Within HSE06, CdSeCl (P2/m, #10) is found to have a computed least direct gap of 2.45 eV and a computed band gap with spin-orbit coupling of 2.31 eV.
Within HSE06, CaAg2GaF8 (P2/m, #10) is found to have a computed least direct gap of 0.97 eV.
Within HSE06, FrNbCl6 (C2/c, #15) is found to have a computed least direct gap of 3.43 eV, a computed band gap with spin-orbit coupling of 3.38 eV and a computed least direct gap with spin-orbit coupling of 3.41 eV.
Within r2SCAN+rVV10, Cs6SrBr8 (R-3, #148) is found to have a computed least direct gap of 4.74 eV.
Within HSE06, Li4BiMnO6 (C2, #5) is found to have a computed least direct gap of 2.35 eV and a computed band gap with spin-orbit coupling of 2.20 eV.
Within HSE06, hexagonal potassium antimonide is found to have a computed least direct gap of 0.98 eV, a computed band gap with spin-orbit coupling of 0.85 eV and a computed least direct gap with spin-orbit coupling of 0.85 eV. Experiment gives it a band gap of 1.1 eV (hexagonal, Na3As type, n-type) and a band gap of 1.1 eV (α).
Rb2KCdH5 (I4/mcm, #140) was studied in HSE06, where its computed least direct gap equals 4.18 eV and its computed band gap with spin-orbit coupling equals 4.18 eV.
TaSe2 (Pm) was studied in HSE06, where its computed least direct gap equals 0.59 eV.
Ag2HPO4 (P3112) was studied in HSE06, where its computed least direct gap equals 3.10 eV and its computed band gap with spin-orbit coupling equals 2.89 eV.
Within HSE06, CsIn(HPO4)2 (P21/c, #14) is found to have a computed least direct gap of 6.16 eV and a computed band gap with spin-orbit coupling of 6.17 eV.
Within HSE06, Tl2AgCrCl6 (C2/m, #12) is found to have a computed least direct gap of 2.99 eV and a computed band gap with spin-orbit coupling of 2.95 eV.
C6H5Br3Se (C2/c, #15) was studied in HSE06, where its computed least direct gap equals 2.45 eV and its computed band gap with spin-orbit coupling equals 2.31 eV.
CaSiP2 (I-42d, #122) was studied in HSE06, where its computed least direct gap equals 2.26 eV and its computed band gap with spin-orbit coupling equals 2.05 eV.
Within r²SCAN, AgAs3O8 (C2/m) is found to have a computed least direct gap of 1.10 eV.
Within HSE06, SrMo(BO3)2 (R-3, #148) is found to have a computed least direct gap of 2.08 eV.
EuZrSe3 (Pnma, #62) was studied in HSE06, where its computed least direct gap equals 0.59 eV.